Calculated properties

Q: What does LAK give for PbSn4ZnSe6 (P2/m) (remark: doubtful: it includes the strain energy of another functional's geometry)?
A: The formation enthalpy is -0.37 eV atom⁻¹.

Task: estimate the rSCAN result for cubic MoCoIrGe (F-43m).
Answer: volume 13.3 A^3/atom

Task: estimate the TM result for tetragonal LaIrSiP (P4/nmm).
Answer: formation enthalpy -1.21 eV atom⁻¹

Task: estimate the GGA-PBEsol result for cubic IrBiSe (P2₁3) (uniaxially strained by +1.6% along [111]).
Answer: me* 0.42 m₀